Computed values

Crystal, Space group, Method, Result
wurtzite MnTe, -, r2SCAN+rVV10, spin polarisation of the current along its most favourable direction 0.0 %; largest altermagnetic band splitting 0.00 eV; avg. altermagnetic splitting ΔE_avg 0.000 eV; energy by which the lowest altermagnetic ordering is favored over its best non-AM competitor -29.8 meV per magnetic atom
Ag3O4, P21/c, DFT-r2SCAN, spin polarisation of the current along its most favourable direction 0.0 %; largest altermagnetic band splitting 0.00 eV; avg. altermagnetic splitting ΔE_avg 0.000 eV
Mn2GeO6, No. 136, r2SCAN+U, spin polarisation of the current along its most favourable direction 0.0 %; largest altermagnetic band splitting 0.00 eV; avg. altermagnetic splitting ΔE_avg 0.000 eV; energy by which the lowest altermagnetic ordering is favored over its best non-AM competitor -3.7 meV per magnetic atom
Sn2CrBa3O9, No. 12, r2SCAN+U, spin polarisation of the current along its most favourable direction 0.0 %; largest altermagnetic band splitting 0.00 eV; avg. altermagnetic splitting ΔE_avg 0.000 eV
Ca2Cu3O4Cl2, I4/mmm, DFT-r2SCAN, spin polarisation of the current along its most favourable direction 0.0 %; largest altermagnetic band splitting 0.00 eV; avg. altermagnetic splitting ΔE_avg 0.000 eV
MnLiO2, No. 14, DFT-r2SCAN, spin polarisation of the current along its most favourable direction 0.0 %; largest altermagnetic band splitting 0.00 eV; avg. altermagnetic splitting ΔE_avg 0.000 eV; energy by which the lowest altermagnetic ordering is favored over its best non-AM competitor -0.7 meV per magnetic atom
RuLu2LiO6, No. 14, DFT-r2SCAN, spin polarisation of the current along its most favourable direction 0.0 %; largest altermagnetic band splitting 0.00 eV; avg. altermagnetic splitting ΔE_avg 0.000 eV; energy by which the lowest altermagnetic ordering is favored over its best non-AM competitor -0.3 meV per magnetic atom
Ni2(PO4)F, P-1, r2SCAN+U, spin polarisation of the current along its most favourable direction 0.0 %; largest altermagnetic band splitting 0.00 eV; avg. altermagnetic splitting ΔE_avg 0.000 eV
PdF3, R-3, DFT-r2SCAN, spin polarisation of the current along its most favourable direction 0.0 %; largest altermagnetic band splitting 0.00 eV; avg. altermagnetic splitting ΔE_avg 0.000 eV
CrF3, No. 227, r2SCAN+U, spin polarisation of the current along its most favourable direction 0.0 %; largest altermagnetic band splitting 0.00 eV; avg. altermagnetic splitting ΔE_avg 0.000 eV; energy by which the lowest altermagnetic ordering is favored over its best non-AM competitor 0.0 meV per magnetic atom
CrAlY2O6, No. 14, r2SCAN+U, spin polarisation of the current along its most favourable direction 0.0 %; largest altermagnetic band splitting 0.00 eV; avg. altermagnetic splitting ΔE_avg 0.000 eV; energy by which the lowest altermagnetic ordering is favored over its best non-AM competitor -0.6 meV per magnetic atom
Li3CaMnN3, R-3, DFT-r2SCAN, spin polarisation of the current along its most favourable direction 0.0 %; largest altermagnetic band splitting 0.00 eV; avg. altermagnetic splitting ΔE_avg 0.000 eV
Cr2MgK4F11, No. 123, r2SCAN+U, spin polarisation of the current along its most favourable direction 0.0 %; largest altermagnetic band splitting 0.00 eV; avg. altermagnetic splitting ΔE_avg 0.000 eV; energy by which the lowest altermagnetic ordering is favored over its best non-AM competitor 0.0 meV per magnetic atom
CoTl2I4, No. 11, r2SCAN+U+rVV10, spin polarisation of the current along its most favourable direction 0.0 %; largest altermagnetic band splitting 0.00 eV; avg. altermagnetic splitting ΔE_avg 0.000 eV
NiSeO4·H2O, C2/c, r2SCAN+U, spin polarisation of the current along its most favourable direction 0.0 %; largest altermagnetic band splitting 0.00 eV; avg. altermagnetic splitting ΔE_avg 0.000 eV; energy by which the lowest altermagnetic ordering is favored over its best non-AM competitor -3.3 meV per magnetic atom
CuRbCl2F, No. 15, DFT-r2SCAN, spin polarisation of the current along its most favourable direction 0.0 %; largest altermagnetic band splitting 0.00 eV; avg. altermagnetic splitting ΔE_avg 0.000 eV; energy by which the lowest altermagnetic ordering is favored over its best non-AM competitor -4.2 meV per magnetic atom
V2O3, No. 15, r2SCAN+U, spin polarisation of the current along its most favourable direction 0.0 %; largest altermagnetic band splitting 0.00 eV; avg. altermagnetic splitting ΔE_avg 0.000 eV; energy by which the lowest altermagnetic ordering is favored over its best non-AM competitor -16.0 meV per magnetic atom
SnMn4Te5, No. 20, r2SCAN+rVV10, spin polarisation of the current along its most favourable direction 0.0 %; largest altermagnetic band splitting 0.00 eV; avg. altermagnetic splitting ΔE_avg 0.000 eV; energy by which the lowest altermagnetic ordering is favored over its best non-AM competitor -2.3 meV per magnetic atom
elpasolite CuNaRb2F6, -, DFT-r2SCAN, spin polarisation of the current along its most favourable direction 0.0 %; largest altermagnetic band splitting 0.00 eV; avg. altermagnetic splitting ΔE_avg 0.000 eV
CuNiSe2O6, No. 14, r2SCAN+U, spin polarisation of the current along its most favourable direction 0.0 %; largest altermagnetic band splitting 0.00 eV; avg. altermagnetic splitting ΔE_avg 0.000 eV; energy by which the lowest altermagnetic ordering is favored over its best non-AM competitor -4.5 meV per magnetic atom
FeO, C2/c, r2SCAN+U, spin polarisation of the current along its most favourable direction 0.0 %; largest altermagnetic band splitting 0.00 eV; avg. altermagnetic splitting ΔE_avg 0.000 eV; energy by which the lowest altermagnetic ordering is favored over its best non-AM competitor -18.5 meV per magnetic atom
OsPb2CaO6, No. 14, DFT-r2SCAN, spin polarisation of the current along its most favourable direction 0.0 %; largest altermagnetic band splitting 0.00 eV; avg. altermagnetic splitting ΔE_avg 0.000 eV; energy by which the lowest altermagnetic ordering is favored over its best non-AM competitor -63.2 meV per magnetic atom
MnWCl7, P1, r2SCAN+rVV10, spin polarisation of the current along its most favourable direction 0.0 %; largest altermagnetic band splitting 0.00 eV; avg. altermagnetic splitting ΔE_avg 0.000 eV
Na2CoSiO4, Pc, r2SCAN+U, spin polarisation of the current along its most favourable direction 0.0 %; largest altermagnetic band splitting 0.00 eV; avg. altermagnetic splitting ΔE_avg 0.000 eV; energy by which the lowest altermagnetic ordering is favored over its best non-AM competitor -0.7 meV per magnetic atom
RuOF, No. 31, DFT-r2SCAN, spin polarisation of the current along its most favourable direction 0.0 %; largest altermagnetic band splitting 0.00 eV; avg. altermagnetic splitting ΔE_avg 0.000 eV; energy by which the lowest altermagnetic ordering is favored over its best non-AM competitor -4.3 meV per magnetic atom
LiTiCl3, Fddd, r2SCAN+U+rVV10, spin polarisation of the current along its most favourable direction 0.0 %; largest altermagnetic band splitting 0.00 eV; avg. altermagnetic splitting ΔE_avg 0.000 eV; energy by which the lowest altermagnetic ordering is favored over its best non-AM competitor -12.5 meV per magnetic atom
FeSb2O6, No. 136, r2SCAN+U, spin polarisation of the current along its most favourable direction 0.0 %; largest altermagnetic band splitting 0.00 eV; avg. altermagnetic splitting ΔE_avg 0.000 eV; energy by which the lowest altermagnetic ordering is favored over its best non-AM competitor -6.2 meV per magnetic atom
Mo2FeNaO8, No. 15, r2SCAN+U, spin polarisation of the current along its most favourable direction 0.0 %; largest altermagnetic band splitting 0.00 eV; avg. altermagnetic splitting ΔE_avg 0.000 eV; energy by which the lowest altermagnetic ordering is favored over its best non-AM competitor -3.1 meV per magnetic atom
VCsI3, No. 194, r2SCAN+U+rVV10, spin polarisation of the current along its most favourable direction 0.0 %; largest altermagnetic band splitting 0.00 eV; avg. altermagnetic splitting ΔE_avg 0.000 eV; energy by which the lowest altermagnetic ordering is favored over its best non-AM competitor -1.1 meV per magnetic atom
ScFeRb2O4, No. 7, r2SCAN+rVV10, spin polarisation of the current along its most favourable direction 0.0 %; largest altermagnetic band splitting 0.00 eV; avg. altermagnetic splitting ΔE_avg 0.000 eV; energy by which the lowest altermagnetic ordering is favored over its best non-AM competitor -0.3 meV per magnetic atom
Fe3CaO5, No. 63, DFT-r2SCAN, spin polarisation of the current along its most favourable direction 0.0 %; largest altermagnetic band splitting 0.00 eV; avg. altermagnetic splitting ΔE_avg 0.000 eV; energy by which the lowest altermagnetic ordering is favored over its best non-AM competitor 2.2 meV per magnetic atom
NiSbO3F, Cc, r2SCAN+U, spin polarisation of the current along its most favourable direction 0.0 %; largest altermagnetic band splitting 0.00 eV; avg. altermagnetic splitting ΔE_avg 0.000 eV; energy by which the lowest altermagnetic ordering is favored over its best non-AM competitor -3.3 meV per magnetic atom